formula & system & functional & remark & saddle-point energy relative to the neutral site and HF at infinite separation [eV] \\
\hline
a regular Al-O bond near the interface of Al2O3 on Ge(001) & 0.9 Å into the amorphous Al2O3 from interface 1, the upper (001) face of Ge against Al2O3, total charge 0, reaction: Al-O + HF → Al-F + H-O & RPBE & one path at one site in one model; a route with other bond changes is lower; not checked against measurements & 1.12 \\
an O vacancy near the interface of nitrided SiO2 on the polar faces of 4H-SiC & 2.3 Å into the amorphous SiO2 from interface 1, the Si face, (0001), of 4H-SiC against nitrided SiO2, total charge 0, reaction: among the atoms of Si-Si + HF, a step that breaks Si-Si and F-H and forms Si-H, Si-H and Si-F & HSE06 & one path at one site in one model; a more direct path may be much lower; not checked against measurements & 1.83 \\